In2MnZr2S6 in C2/m, (010) surface, 16.3 Å film by HISS (remark: not the ground state) → net spin moment 0.45 μB per atom
CrRu$_5$Si$_4$ in P4/mmm by DFT-PBEsol (remark: not the ground state) → net spin moment 0.19 μB per atom
Rh2Ni3, (001) film, about 13 Å thick ({110} on the underlying cubic axes), with Pt for the outermost Ni by DFT (r2SCAN) → net spin moment 0.71 μB per atom
BaVF$_6$ in R$\bar{3}$m, (11$\bar{2}$0) surface, 3.7 Å thin film by hybrid DFT (HSE06) → net spin moment 0.12 μB per atom
UCuC$_2$ in P4/nmm by DFT (r2SCAN) → net spin moment 0.26 μB per atom
Fe$_3$Ni$_4$ in Immm, (1 1 0) surface, 10.1 Å thin film by DFT (r2SCAN) → net spin moment 1.69 μB per atom
Mn$_2$ZnC in R3m, (11$\bar{2}$0) surface, 4.2 Å thin film by DFT-PBEsol → net spin moment 1.04 μB per atom
RbCrCl$_3$ in C2/c, (1 1 0) surface, 12.0 Å thin film by HSEsol (remark: not the ground state) → net spin moment 0.80 μB per atom
La$_2$ZnVO$_6$ in R$\bar{3}$ by hybrid DFT (HSE06) → net spin moment 0.10 μB per atom
EuHg$_3$ in P6$_3$/mmc, (0001) surface, 7.6 Å thin film by DFT (r2SCAN) (remark: not the ground state) → net spin moment 1.91 μB per atom
AgFeO$_2$ in C2/c, (0 0 1) surface, 7.4 Å thin film by HISS (remark: doubtful: the run may have ended in a false, metastable or unconverged electronic or spin state) → net spin moment 0.58 μB per atom
LaNbMnGe$_2$ in I$\bar{4}$m2, (1 0 0) surface, 4.0 Å thin film by rev-vdW-DF2 → net spin moment 0.17 μB per atom
MnFe$_3$Co$_3$ in R3m, (11$\bar{2}$0) surface, 4.9 Å thin film by DFT-PBEsol (remark: doubtful) → net spin moment 1.82 μB per atom
BaYb2NiO5 in Immm by DFT (r2SCAN) → net spin moment 0.00 μB per atom
MnFe$_3$Ni in I4mm, (1 1 0) surface, 3.9 Å thin film by DFT-PBEsol (remark: doubtful) → net spin moment 1.27 μB per atom
RhMnSe$_4$ in P2/m by MS0 → net spin moment 0.46 μB per atom
TiCo2Si, (110) film, about 8 Å thick, with Ni for the outermost Co by hybrid DFT (HSE06) (remark: doubtful) → net spin moment 0.26 μB per atom
double perovskite Ca$_2$FeOsO$_6$ in P2$_1$/c by hybrid DFT (HSE06) (remark: doubtful: the run may have ended in a false, metastable or unconverged electronic or spin state) → net spin moment 0.80 μB per atom
Co$_2$Pt$_3$Cu$_7$ in Cmmm by DFT (r2SCAN) → net spin moment 0.40 μB per atom
C1b MnRhSb by LAK → net spin moment 1.22 μB per atom [observed: saturation moment per atom 1.21 μB (C1_b half-Heusler)]
Cd$_2$Mn$_3$O$_8$ in C2/m by DFT-PBEsol (remark: not the ground state) → net spin moment 0.69 μB per atom
Gadox (Gd$_2$O$_2$S), (11$\bar{2}$0) surface, 5.7 Å thin film by hybrid DFT (HSE06) → net spin moment 2.80 μB per atom
MnFeCo$_{20}$Ni$_2$ in Amm2 by HSEsol (remark: doubtful: the result may owe much to the strain of another method's geometry) → net spin moment 1.84 μB per atom
Pt$_4$AgCu$_5$, thin film exposing the (101) face, thickness ≈ 8 Å, indexed as {501} in the underlying tetragonal cell, Ni substituted for the outermost Cu by DFT-PBEsol → net spin moment 0.05 μB per atom